Simulation summary

| Crystal | Symmetry | Method | Theoretical energy band gap [eV] | expt. |
|---|---|---|---|---|
| LaFeNi2 | C2/m | r2SCAN | 0.00 | - |
| tin monosulfide | Pmn21, no. 31 | GW (G0W0@r²SCAN) | 1.44 | SnS (herzenbergite, Pnma): band gap = 1.1 eV (indirect) |
| F5ThTl | Amm2, no. 38 | HSE06 | 5.10 | - |
| Ag2Al3Lu3Pd | P-62m, no. 189 | r2SCAN | 0.00 | - |